DFT results

Formula	Symmetry	Theory	Result
monoclinic MgSc5Se6 (magnesium scandium selenide)	C2/m	r²SCAN	nearest-neighbour bond length d(Mg–Se) 2.67 Å; nearest-neighbour bond length d(Sc–Se) 2.72 Å
rhombohedral intermetallic CoPt2Sn4	R-3m	r²SCAN	nearest-neighbour bond length d(Co–Pt) 2.54 Å; nearest-neighbour bond length d(Pt–Sn) 2.68 Å; nearest-neighbour bond length d(Co–Sn) 2.73 Å
tetragonal Cu15Nb2V3S20 (copper niobium vanadium sulfide)	P-42m	r²SCAN	nearest-neighbour bond length d(V–S) 2.20 Å; nearest-neighbour bond length d(Cu–S) 2.29 Å; nearest-neighbour bond length d(Nb–S) 2.31 Å
tetragonal YIr2GaSi (yttrium iridium gallium silicide)	P4/nmm	r²SCAN	nearest-neighbour bond length d(Ir–Si) 2.34 Å; nearest-neighbour bond length d(Ir–Ga) 2.54 Å; nearest-neighbour bond length d(Y–Ir) 3.09 Å
tetragonal Y2Pt4AuSi3 (yttrium platinum gold silicide)	P-4m2	r²SCAN	nearest-neighbour bond length d(Pt–Si) 2.28 Å; nearest-neighbour bond length d(Pt–Au) 2.67 Å; nearest-neighbour bond length d(Y–Pt) 3.04 Å
tetragonal intermetallic NbPd	P4/mmm	r²SCAN	shortest Nb–Nb distance 2.80 Å; shortest Pd–Pd distance 2.80 Å
monoclinic Cu2O(SeO4)	C2/m	r²SCAN	nearest-neighbour bond length d(Se–O) 1.63 Å; nearest-neighbour bond length d(Cu–O) 1.91 Å
tetragonal intermetallic LaPdCuSn2	P4/nmm	r²SCAN	nearest-neighbour bond length d(Cu–Sn) 2.55 Å; nearest-neighbour bond length d(Pd–Sn) 2.67 Å; nearest-neighbour bond length d(La–Sn) 3.45 Å
tetragonal Mn7GaN2 (manganese gallium nitride)	P4/mmm	r²SCAN	nearest-neighbour bond length d(Mn–N) 1.93 Å; nearest-neighbour bond length d(Mn–Ga) 2.76 Å; shortest Mn–Mn distance 2.76 Å
monoclinic intermetallic Mg3Pd2Zn4	C2/m	r²SCAN	shortest Zn–Zn distance 2.51 Å; nearest-neighbour bond length d(Pd–Zn) 2.56 Å; nearest-neighbour bond length d(Mg–Pd) 2.64 Å; nearest-neighbour bond length d(Mg–Zn) 2.73 Å
In2SiS3	P-1	r2SCAN+rVV10	nearest-neighbour bond length d(Si–S) 2.09 Å; nearest-neighbour bond length d(In–S) 2.82 Å
trigonal RaMg2As2 (radium magnesium arsenide)	P-3m1	r2SCAN+rVV10	nearest-neighbour bond length d(Mg–As) 2.69 Å; nearest-neighbour bond length d(Ra–As) 3.42 Å
rhombohedral LaRhSi2 (lanthanum rhodium silicide)	R-3m	r²SCAN	nearest-neighbour bond length d(Rh–Si) 2.45 Å; nearest-neighbour bond length d(La–Si) 3.12 Å
hexagonal intermetallic BaCu4Ga6	P-6m2	r²SCAN	nearest-neighbour bond length d(Cu–Ga) 2.53 Å; shortest Cu–Cu distance 2.55 Å; nearest-neighbour bond length d(Ba–Ga) 3.28 Å
hexagonal Zr4InC2P	P-6m2	r²SCAN	nearest-neighbour bond length d(Zr–C) 2.31 Å; nearest-neighbour bond length d(Zr–P) 2.66 Å; nearest-neighbour bond length d(Zr–In) 3.17 Å
orthorhombic KNa2LiBr4 (potassium sodium lithium bromide)	Cmcm	r2SCAN+rVV10	nearest-neighbour bond length d(Li–Br) 2.46 Å; nearest-neighbour bond length d(Na–Br) 2.89 Å; nearest-neighbour bond length d(K–Br) 3.28 Å
SrMgCo(PO4)2	P-1	r2SCAN+U	nearest-neighbour bond length d(P–O) 1.51 Å; nearest-neighbour bond length d(Co–O) 1.97 Å; nearest-neighbour bond length d(Mg–O) 2.01 Å; nearest-neighbour bond length d(Sr–O) 2.52 Å
monoclinic LiSrInO3 (lithium strontium indium oxide)	P21/m	r²SCAN	nearest-neighbour bond length d(Li–O) 1.87 Å; nearest-neighbour bond length d(In–O) 2.15 Å; nearest-neighbour bond length d(Sr–O) 2.55 Å
monoclinic Pt2Cm5O12	C2/m	r²SCAN	nearest-neighbour bond length d(Pt–O) 2.00 Å; dNN(Cm–O) 2.32 Å
tetragonal intermetallic NbMn2Pt3	P4/mmm	r²SCAN	nearest-neighbour bond length d(Mn–Pt) 2.71 Å; shortest Nb–Nb distance 2.82 Å
monoclinic Ca2YNbO6 (calcium yttrium niobium oxide)	Pc	r²SCAN	nearest-neighbour bond length d(Nb–O) 1.97 Å; nearest-neighbour bond length d(Y–O) 2.20 Å; nearest-neighbour bond length d(Ca–O) 2.24 Å
tetragonal intermetallic Fe2Pd3Au	P4/mmm	r²SCAN	nearest-neighbour bond length d(Fe–Pd) 2.63 Å; shortest Au–Au distance 2.76 Å
Cu4TiTe4	I-42m	r²SCAN	nearest-neighbour bond length d(Cu–Te) 2.55 Å; nearest-neighbour bond length d(Ti–Te) 2.64 Å
trigonal KTmGeCl6	P312	r2SCAN+rVV10	nearest-neighbour bond length d(Tm–Cl) 2.60 Å; nearest-neighbour bond length d(Ge–Cl) 2.66 Å; nearest-neighbour bond length d(K–Cl) 3.09 Å
triclinic C20H24Cd2Cl4N2O4	P-1	r2SCAN+rVV10	nearest-neighbour bond length d(N–H) 1.03 Å; nearest-neighbour bond length d(H–C) 1.08 Å; nearest-neighbour bond length d(C–O) 1.26 Å; shortest C–C distance 1.37 Å; nearest-neighbour bond length d(Cd–O) 2.31 Å; nearest-neighbour bond length d(Cd–Cl) 2.56 Å
trigonal CsTlTiBr6 (cesium thallium titanium bromide)	P312	r2SCAN+rVV10	nearest-neighbour bond length d(Ti–Br) 2.52 Å; nearest-neighbour bond length d(Tl–Br) 3.23 Å; nearest-neighbour bond length d(Cs–Br) 3.53 Å
triclinic C16H13FN2O2	P-1	r2SCAN+rVV10	nearest-neighbour bond length d(H–N) 1.02 Å; nearest-neighbour bond length d(C–H) 1.08 Å; nearest-neighbour bond length d(C–N) 1.16 Å; nearest-neighbour bond length d(C–O) 1.23 Å; shortest C–C distance 1.35 Å; nearest-neighbour bond length d(C–F) 1.35 Å
rhombohedral C8H12FeK2N12	R-3	r2SCAN+rVV10	nearest-neighbour bond length d(N–H) 1.01 Å; nearest-neighbour bond length d(C–N) 1.17 Å; nearest-neighbour bond length d(Fe–C) 1.89 Å; nearest-neighbour bond length d(K–N) 2.78 Å
orthorhombic intermetallic ScMnGa4	Pmma	r²SCAN	nearest-neighbour bond length d(Mn–Ga) 2.56 Å; shortest Ga–Ga distance 2.62 Å; nearest-neighbour bond length d(Sc–Ga) 2.83 Å
rhombohedral RbClF6	R-3	r²SCAN	nearest-neighbour bond length d(Cl–F) 1.80 Å; nearest-neighbour bond length d(Rb–F) 2.98 Å
triclinic Li6Ti2O7 (lithium titanium oxide)	P-1	r²SCAN	nearest-neighbour bond length d(Ti–O) 1.83 Å; nearest-neighbour bond length d(Li–O) 1.93 Å
CrFe	Cmme	r²SCAN	shortest Cr–Cr distance 2.44 Å; shortest Fe–Fe distance 2.44 Å